Simulation summary

α-cristobalite SiO2(101) with 4.9 Cl per nm², reaction Cl* + aniline → NHPh* + HCl, 1.63 nm² cell by HSE06-D3(BJ)//r2SCAN+rVV10 (remark: r2SCAN+rVV10 missed its lab check on barriers) => barrier height measured from the adsorbed state 1.11 eV, ΔE‡ relative to the separated reactants 0.63 eV